Simulation summary

near-interface H interstitial in the o-HfO₂(100)/a-SiO₂ stack, 1.5 Å from interface 2 in a-SiO₂, bonded to 1 O for q = +1 and to 1 Hf + 1 Si for q = -1 by HSE06 (remark: one site in one model; the H stays a proton, with its electrons on the stack's own atoms; its depth differs with its charge; this method missed its lab check) → spacing of the (q/q−1) and (q+1/q) charge transition levels, U_eff = ε(q/q−1) − ε(q+1/q), at q = 0 -3.51 eV
H_i in the interfacial region of SiO₂ on Ge(001), 2.4 Å inside a-SiO₂ from interface 2, coordinated by 1 O (q = +1) or 1 H (q = -1) by TASK (remark: one site in one model; the defect moves or rebonds away from this site; its depth differs with its charge; the same calculation in HSE06 missed its lab check) → spacing of the (q/q−1) and (q+1/q) charge transition levels, U_eff = ε(q/q−1) − ε(q+1/q), at q = 0 0.10 eV
interstitial O in non-crystalline Ga-Zn oxide of metal ratio Ga:Zn = 1:2, where the defect of charge 0 is a peroxide species, first O coordinated to Ga at 1.86 Å and Zn at 2.09 Å, second to Zn at 1.91 and 2.12 Å by r²SCAN (remark: a learned potential made the glass; not checked against measurements, and a related check on crystals missed; a single hole may be bound too weakly; one site in one model; includes a lasting rearrangement of the glass; a lower form of another sort isn't counted) → U_eff -0.36 eV
a Ga vacancy near the interface of SiO2 on the polar faces of GaN, 3.9 Å into the GaN from interface 2, the N face, (000-1), of GaN against SiO2, at a site bonded to 4 N by TASK (remark: one site in one model; the same calculation in HSE06 missed its lab check) → spacing of the (q/q−1) and (q+1/q) charge transition levels, U_eff = ε(q/q−1) − ε(q+1/q), at q = -1 0.48 eV
As vacancy near the pseudomorphic Al₀.₂₅Ga₀.₇₅As/GaAs(001) interface, at a depth of 7.8 Å in the Al₀.₂₅Ga₀.₇₅As from interface 2, with 1 Al + 3 Ga as nearest neighbors by HISS (remark: one site in one model; not converged with the cell's size; the same calculation in HSE06 missed its lab check) → spacing of the (q/q−1) and (q+1/q) charge transition levels, U_eff = ε(q/q−1) − ε(q+1/q), at q = -1 0.43 eV, spacing of the (q/q−1) and (q+1/q) charge transition levels, U_eff = ε(q/q−1) − ε(q+1/q), at q = -2 -0.06 eV
a Si vacancy near the interface of Al2O3 on 4H-SiC(0001), 5.9 Å into the 4H-SiC from interface 1, the Si face, (0001), of 4H-SiC against Al2O3, at a site bonded to 4 C by r²SCAN (remark: one site in one model; the defect moves or rebonds away from this site; the same calculation in HSE06 missed its lab check) → spacing of the (q/q−1) and (q+1/q) charge transition levels, U_eff = ε(q/q−1) − ε(q+1/q), at q = +1 0.66 eV, spacing of the (q/q−1) and (q+1/q) charge transition levels, U_eff = ε(q/q−1) − ε(q+1/q), at q = 0 -0.41 eV, spacing of the (q/q−1) and (q+1/q) charge transition levels, U_eff = ε(q/q−1) − ε(q+1/q), at q = -1 0.81 eV
interstitial hydrogen near the interface between amorphous ZrO₂ and the underlying amorphous Al₂O₃, 5.8 Å inside a-ZrO₂ from interface 2, coordinated by 1 O (q = +1) or 2 Zr (q = -1) by HISS (remark: one site in one model; the H stays a proton, with its electrons on the stack's own atoms; its depth differs with its charge; the same calculation in HSE06 missed its lab check) → spacing of the (q/q−1) and (q+1/q) charge transition levels, U_eff = ε(q/q−1) − ε(q+1/q), at q = 0 -2.35 eV
Si vacancy near the interface of nitridated SiO₂ with the polar faces of 4H-SiC, 5.8 Å into the 4H-SiC from interface 1, the Si face, (0001), of 4H-SiC against nitrided SiO2, at a site bonded to 4 C by TASK (remark: one site in one model; the defect moves or rebonds away from this site; includes a wider rearrangement of the stack; the same calculation in HSE06 missed its lab check) → spacing of the (q/q−1) and (q+1/q) charge transition levels, U_eff = ε(q/q−1) − ε(q+1/q), at q = +1 0.65 eV, spacing of the (q/q−1) and (q+1/q) charge transition levels, U_eff = ε(q/q−1) − ε(q+1/q), at q = 0 -0.65 eV
Si vacancy near the interface of coherently strained Si₀.₅Ge₀.₅ on a Si(001) substrate, site with 4 bonded Si neighbours, 4.8 Å into Si from interface 1 by HISS (remark: one site in one model; a nearby site is lower; a lower state of another sort isn't counted; the same calculation in HSE06 missed its lab check) → spacing of the (q/q−1) and (q+1/q) charge transition levels, U_eff = ε(q/q−1) − ε(q+1/q), at q = +1 0.28 eV
an Al vacancy near the interface of SiO2 on the polar faces of Al0.25Ga0.75N, 5.8 Å into the Al0.25Ga0.75N from interface 1, the metal face, (0001), of Al0.25Ga0.75N against SiO2, at a site bonded to 4 N by HSE06 (remark: one site in one model; the defect moves or rebonds away from this site; not converged with the cell's size; a broken-symmetry spin state; this method missed its lab check) → spacing of the (q/q−1) and (q+1/q) charge transition levels, U_eff = ε(q/q−1) − ε(q+1/q), at q = +1 -0.54 eV
N_O near the a-SiO₂/a-InGaZnO₄ interface, 5.5 Å from interface 1 in a-SiO₂, coordinated by 2 Si by TASK (remark: one site in one model; not converged with the cell's size; the same calculation in HSE06 missed its lab check) → spacing of the (q/q−1) and (q+1/q) charge transition levels, U_eff = ε(q/q−1) − ε(q+1/q), at q = +1 -0.39 eV
interstitial F near the interface of amorphous Al2O3 on amorphous InGaZn4O7, 7.0 Å into the amorphous InGaZn4O7 from interface 1, bonded to 1 In + 1 Zn at charge +1, bonded to 1 In + 1 Zn at charge -1 by HSE06 (remark: one site in one model; involves a charge at which the stack's own anions bond to each other; this method missed its lab check) → spacing of the (q/q−1) and (q+1/q) charge transition levels, U_eff = ε(q/q−1) − ε(q+1/q), at q = 0 -0.77 eV
interstitial O in amorphous InGaZnO4 (cooled at 270 K/ps), at a site where it rests at charge 0 as a peroxide ion, with O bonded to Zn at 1.94 Å, Zn at 1.98 Å, and O bonded to Zn at 1.93 Å, In at 2.15 Å by HSE06 (remark: a learned potential made the glass; not checked against measurements, and a related check on crystals missed; a single hole may be bound too weakly; one site in one model; includes a lasting rearrangement of the glass) → U_eff -0.39 eV